compound, space group, method, result
As3Sb2TeY6, "C2/m, No. 12", r2SCAN+rVV10, states at the Fermi level per eV per atom of its element (Te 5p) 0.049
InLa3Zn2, "P4/mmm, No. 123", r2SCAN, states at the Fermi level per eV per atom of its element (La 5d) 1.15; states at the Fermi level per eV per atom of its element (La 4f) 0.13; states at the Fermi level per eV per atom of its element (Zn 3d) 0.016; states at the Fermi level per eV per atom of its element (In 5s) 0.045; states at the Fermi level per eV per atom of its element (In 5p) 0.57
Ca3Mg9Pd2, "Immm, No. 71", r2SCAN, states at the Fermi level per eV per atom of its element (Ca 3d) 0.68; states at the Fermi level per eV per atom of its element (Pd 4d) 0.13
Al2NZr3, "P4_132, No. 213", r2SCAN, states at the Fermi level per eV per atom of its element (Zr 4d) 0.72; states at the Fermi level per eV per atom of its element (Al 3p) 0.14; states at the Fermi level per eV per atom of its element (N 2p) 0.082
I6MnV, "C2/m, No. 12", r2SCAN+U+rVV10, states at the Fermi level per eV per atom of its element (Mn 3d) 0.31; states at the Fermi level per eV per atom of its element (V 3d) 0.38; states at the Fermi level per eV per atom of its element (I 5p) 0.85
Al3Zn5, "R-3m, No. 166", r2SCAN, states at the Fermi level per eV per atom of its element (Zn 3d) 0.011; states at the Fermi level per eV per atom of its element (Al 3p) 0.26
Cu11NiY, "C2/m, No. 12", r2SCAN, states at the Fermi level per eV per atom of its element (Y 4d) 0.71; states at the Fermi level per eV per atom of its element (Ni 3d) 0.60; states at the Fermi level per eV per atom of its element (Cu 3d) 0.11
TiTaGaC, P63mc, r2SCAN, states at the Fermi level per eV per atom of its element (Ti 3d) 0.54; states at the Fermi level per eV per atom of its element (Ta 5d) 0.38; states at the Fermi level per eV per atom of its element (Ga 4s) 0.006; states at the Fermi level per eV per atom of its element (Ga 4p) 0.12; states at the Fermi level per eV per atom of its element (C 2p) 0.030
AlCo2La, "P6_3/mmc, No. 194", r2SCAN, states at the Fermi level per eV per atom of its element (La 5d) 0.73; states at the Fermi level per eV per atom of its element (La 4f) 0.059; states at the Fermi level per eV per atom of its element (Co 3d) 0.55; states at the Fermi level per eV per atom of its element (Al 3p) 0.27
Al2InY2, "Cmmm, No. 65", r2SCAN, states at the Fermi level per eV per atom of its element (Y 4d) 0.84; states at the Fermi level per eV per atom of its element (In 5s) 0.014; states at the Fermi level per eV per atom of its element (In 5p) 0.37; states at the Fermi level per eV per atom of its element (Al 3p) 0.21
GeMnPt2, "Cmcm, No. 63", r2SCAN, states at the Fermi level per eV per atom of its element (Pt 5d) 0.18; states at the Fermi level per eV per atom of its element (Mn 3d) 0.16; states at the Fermi level per eV per atom of its element (Ge 4s) 0.067; states at the Fermi level per eV per atom of its element (Ge 4p) 0.25
MoNb2Ta3, "P2_1/m, No. 11", r2SCAN, states at the Fermi level per eV per atom of its element (Ta 5d) 0.91; states at the Fermi level per eV per atom of its element (Nb 4d) 0.89; states at the Fermi level per eV per atom of its element (Mo 4d) 0.61